revTPSS predicts that VTi4C2N3 (R3m) (remark: doubtful: it includes the strain energy of another functional's geometry) has a ΔH_f of -1.34 eV per atom. r2SCAN predicts that CeRuBiO (P4/nmm) (remark: doubtful: the cell isn't fully relaxed) has a ΔH_f of -1.59 eV per atom. LDA predicts that InCa5 (C2/m) (remark: doubtful: it includes the strain energy of another functional's geometry) has a ΔH_f of -0.15 eV per atom. PET-OMat-S (machine-learned potential) predicts that ZrMgK2Se3S (P1) has a ΔH_f of -1.35 eV per atom. HSE06 gives Au4Ba3Sr (P3m1) a ΔH_f of -0.61 eV per atom. BLYP gives GaFeV (I4mm) a ΔH_f of -0.04 eV per atom. r2SCAN predicts that Au5Cd4 (I4/mmm) has a ΔH_f of -0.14 eV per atom. SevenNet-l3i5 (machine-learned potential) predicts that Pb2GeSiP4 (I-4) (remark: doubtful: it relaxed to a cell whose proportions differ from the given one's by over 8%) has a ΔH_f of 0.00 eV per atom. HSE06 gives Pd2CaSiP (I4mm) (remark: doubtful: it includes the strain energy of another functional's geometry) a ΔH_f of -0.95 eV per atom. PBEsol gives IrTi3 (P4/mmm) a ΔH_f of -0.53 eV per atom. RPA@r2SCAN gives AgScTe2 (P3m1) a ΔH_f of -0.88 eV per atom. PBEsol gives MgSc2CSn (P4/mmm) a ΔH_f of -0.62 eV per atom. PBEsol gives BaGeV2O8 (P-3m1) a ΔH_f of -2.46 eV per atom. PBEsol predicts that GaLu4Mg3 (P4/mmm) has a ΔH_f of -0.17 eV per atom. vdW-DF-cx predicts that Hf6RuTeSe (P-6) (remark: doubtful: it includes the strain energy of another functional's geometry) has a ΔH_f of -0.54 eV per atom. r2SCAN predicts that PbSnIn2Au8Sb4 (Cmmm) has a ΔH_f of -0.09 eV per atom. HSE06 predicts that Cu5Ir3Ti8 (P4mm) has a ΔH_f of -0.34 eV per atom. PET-OMat-S (machine-learned potential) predicts that Mg3Cd3Se5Te (P3m1) has a ΔH_f of -0.90 eV per atom. PET-OMat-S (machine-learned potential) gives SnPSe (Pnna) (remark: doubtful: it includes the strain energy of another functional's geometry) a ΔH_f of -0.13 eV per atom. PET-OMat-S (machine-learned potential) predicts that Cu2IrBa (R-3m) has a ΔH_f of -0.04 eV per atom. optPBE-vdW predicts that Ag3Mg5 (Cmmm) has a ΔH_f of -0.18 eV per atom. LDA predicts that Nb2Ge (I4/mmm) has a ΔH_f of -0.32 eV per atom. PET-MAD-S 1.6 (machine-learned potential) gives Rh2SrSiGe (Cm) a ΔH_f of -0.93 eV per atom. LDA predicts that HgSnPb2Te4 (P2/m) (remark: doubtful: it includes the strain energy of another functional's geometry) has a ΔH_f of -0.22 eV per atom.